{"formula": "AgPb", "sg": "No. 123", "xc": "PET-OMAD-S (machine-learned potential)", "remark": "doubtful: the cell and its end members may not have kept one structure", "ΔE_mix vs. Fm-3m Pb and Fm-3m Ag [meV per atom]": 118.0}